At the BLYP level, the (110) surface of FeIrRhSc [F-43m, cubic] (4.4 Å film) shows a density of states within about 0.2 eV of the Fermi energy of 1.003 states/eV per atom, a spin polarization near EF of -7.28 % and a max. atomic spin moment ms of 2.848 μB.

At the r²SCAN level, the (101) surface of PdRh4Ta5 [P4/mmm, tetragonal] (11.2 Å film) shows a density of states within about 0.2 eV of the Fermi energy of 0.785 states/eV per atom.

According to r2SCAN+rVV10, the (110) surface of Ti4WCo3 [P4/mmm] (10.7 Å film) has a density of states within about 0.2 eV of the Fermi energy of 0.861 states/eV per atom.

According to r²SCAN, the (010) surface of Ir2Ti [Cmmm, orthorhombic] (17.7 Å film) has a density of states within about 0.2 eV of the Fermi energy of 0.688 states/eV per atom.

According to HSE12s, the (001) surface of Ti3W [Cmcm, orthorhombic] (4.4 Å film) has a density of states within about 0.2 eV of the Fermi energy of 1.264 states/eV per atom.

At the HSE level, the (010) surface of Cr4N [Fdd2, orthorhombic] (9.2 Å film) shows a density of states within about 0.2 eV of the Fermi energy of 0.431 states/eV per atom.

At the r²SCAN level, the (10-10) surface of Co3FeNi8 [P-31m, trigonal] (7.4 Å film) shows a density of states within about 0.2 eV of the Fermi energy of 0.952 states/eV per atom, a spin polarization near EF of -65.75 % and a max. atomic spin moment ms of 3.048 μB.

According to r²SCAN, the (111) surface of Ir3Rh [Pm-3m, cubic] (8.8 Å film) (remark: doubtful) has a density of states within about 0.2 eV of the Fermi energy of 1.099 states/eV per atom.

According to GGA-PBEsol, LaRh2Zn5 [Immm] has a density of states within about 0.2 eV of the Fermi energy of 0.440 states/eV per atom, a shear modulus (VRH average) of 25.12 GPa, a Young's modulus E in the Hill approximation of 69.00 GPa, a Poisson's ratio νH in the Hill approximation of 0.373, a longitudinal sound velocity vl (polycrystalline) of 3.885 km s⁻¹ and a transverse acoustic velocity vT in polycrystalline form of 1.747 km s⁻¹.

At the LDA level, a film, in (0001) orientation, of IrO6Ru2 (about 8 Å thick ({111} on the underlying cubic axes)) shows a density of states within about 0.2 eV of the Fermi energy of 0.422 states/eV per atom.

According to optB88-vdW, SSb2Sc3 [P-3m1, trigonal] has a density of states within about 0.2 eV of the Fermi energy of 0.368 states/eV per atom.

At the r²SCAN level, the (010) surface of AuInLa3Mg2Pt2 [Amm2, orthorhombic] (13.2 Å film) shows a density of states within about 0.2 eV of the Fermi energy of 0.773 states/eV per atom.